Within HSE06, AlMo5 in No. 65 is found to have a bulk modulus of 245 GPa.

MoAg2Cu in No. 139 was studied in r2SCAN, where its bulk modulus equals 159 GPa.